Simulation summary

We ran r2SCANh on PbGeF8 (space group C2/m) and found that its average volume per atom is 13.7 Å3/atom.